## a-InGaZnO4, O atom (of a hydroxyl; neighbours Ga at 1.90 Å (which has 4 O), In at 2.32 Å (6 O); H at 0.982 Å; 0.98 Å from the defect) at interstitial H (charge -1; as a hydroxyl; nearest metals Ga at 2.4 Å, Zn at 2.6 Å, In at 2.8 Å, Ga at 3.1 Å and Zn at 3.3 Å)
LAK on r²SCAN geometries results
remark: such values missed their lab check; a learned potential made the glass; metals trap two of the electrons, and in HSE06 such forms are almost never as stable as charge +1; includes a lasting rearrangement of the glass
electric quadrupole coupling constant C_Q of the O-17 nucleus: 7.06 MHz
asymmetry parameter of the nuclear quadrupole interaction: 0.71